DFT results

TlIn$_{5}$S$_{7}$ (P2$_{1}$/m, No. 11); r2SCAN shifted to the HSE06 gap; refractive index along the b axis at 589 nm 3.01; n(589 nm) at 43° from c 3.03; n(589 nm) at 30° from the a axis 3.11
NaMgBeF$_{5}$ (C2/c, No. 15); r2SCAN; formation enthalpy -3.5 eV/atom
VNi$_{14}$In (P4/mmm, No. 123); r2SCAN; net magnetization 0.4 μB per atom
Cs$_{8}$As$_{2}$Te (Immm, No. 71); r2SCAN+rVV10; calculated density 4.49 g/cm3
C$_{12}$H$_{16}$Br$_{2}$CuN$_{8}$ (C2/c, No. 15); HSE06; calculated band gap 4.0 eV
LaIrIn$_{5}$ (P4/mmm, No. 123); r2SCAN; atomic volume 24 Å³/atom
CaLa$_{4}$Ga$_{5}$ (P4/mmm, No. 123); r2SCAN; minimum Ca–Ga interatomic distance 3.18 angstrom; minimum La–Ga interatomic distance 3.25 angstrom
Cd$_{2}$PtPuO$_{6}$ (C2/m, No. 12); r2SCAN+U; net magnetization 0.2 μB per atom
NiAlF5 (Immm); r2SCAN+U; ⟨q$_{Bader}$⟩(Ni) 1.55 e; ⟨q$_{Bader}$⟩(Al) 2.65 e; ⟨q$_{Bader}$⟩(F) -0.84 e
Ba$_{3}$GaSe$_{4}$Cl (Pnma, No. 62); r2SCAN+rVV10; ⟨V$_{Bader}$⟩(Ba) 27.6 Å³; ⟨V$_{Bader}$⟩(Ga) 13.0 Å³; ⟨V$_{Bader}$⟩(Se) 36.0 Å³; ⟨V$_{Bader}$⟩(Cl) 33.6 Å³
LiAgPa2O6 (R3); r2SCAN; O 2p electron count per atom (filled states) 4.7; occupied O 2p band center relative to the valence band maximum -2.44 eV
C$_{14}$H$_{18}$O$_{3}$ (P2$_{1}$, No. 4); r2SCAN+rVV10; minimum C–H interatomic distance 1.08 angstrom; minimum C–O interatomic distance 1.22 angstrom; first-neighbor distance r(C–C) 1.38 angstrom
NaIn(SeO$_{4}$)$_{2}$ (C2/m, No. 12); r2SCAN + spin-orbit coupling; SOC-corrected r2SCAN band gap 3.27 eV
AgInTeSe (Cc, No. 9); r2SCAN + spin-orbit coupling; valence-band spin-orbit splitting Δ$_{SO}$ 0.43 eV; valence-band spin splitting 11 meV; spin-splitting parameter α of the valence band 0.71 eV Å; spin-splitting energy ΔE (CB) 10 meV; conduction-band spin-splitting coefficient α 0.87 eV Å
UY3Na4Te8 (R-3m); r2SCAN+rVV10 shifted to the HSE06 gap; zero-frequency electronic refractive index 2.57; electronic contribution to the dielectric constant 6.59; index of refraction at 589 nm 2.57; optical birefringence (λ → ∞) 0.213; 589 nm birefringence 0.113; absorption threshold for vertical transitions at α = 1 μm⁻¹ 1.33 eV
FrAsP$_{2}$O$_{8}$ (P$\bar{3}$, No. 147); r2SCAN; formation enthalpy -2.0 eV/atom
Cu$_{2}$FeO$_{2}$(BO$_{3}$) ludwigite; r2SCAN+U shifted to the HSE06 gap; n(589 nm) at 17° from the a axis 2.04; refractive index along the b axis at 589 nm 2.25; n(589 nm) at 25° from c 2.34
La$_{2}$Cu$_{3}$GaAl$_{4}$ (P$\bar{4}$m2, No. 115); r2SCAN; ⟨q$_{Bader}$⟩(La) 1.44 e; ⟨q$_{Bader}$⟩(Cu) -1.73 e; ⟨q$_{Bader}$⟩(Ga) -1.35 e; ⟨q$_{Bader}$⟩(Al) 0.91 e
Y$_{2}$Ti$_{2}$O$_{5}$Se$_{2}$ (I4/mmm, No. 139); HSE06; calculated minimum direct energy gap 1.29 eV; calculated band gap with SOC 1.14 eV; calculated E$_{g}$^dir (with SOC) 1.14 eV
K$_{2}$PbMnBr$_{6}$ (R$\bar{3}$, No. 148); HSE06; largest absolute integrated magnetization in any Mn atomic sphere 4.55 Bohr magnetons
ScGa$_{6}$Al$_{2}$ (P2$_{1}$/c, No. 14); r2SCAN; R at λ = 450 nm 71 %; R at λ = 550 nm 73 %; R at λ = 633 nm 75 %; R at λ = 650 nm 75 %
Na$_{2}$LaAtO$_{6}$ (R$\bar{3}$, No. 148); HSE06; calculated minimum direct energy gap 3.06 eV; calculated band gap with SOC 2.81 eV; calculated E$_{g}$^dir (with SOC) 3.11 eV
CaAuIn (Pnma, No. 62); r2SCAN; small-sphere absorption in water over the 400–700 nm range 18 μm²/μm³; small-sphere absorption in water over the 700–1350 nm range 6.1 μm²/μm³
Y$_{2}$Ag$_{15}$Zn$_{2}$ (R$\bar{3}$m, No. 166); r2SCAN; CIELAB lightness L* 89; a* value -2; CIELAB yellow-blue coordinate b* 14; CIELAB chroma C* 14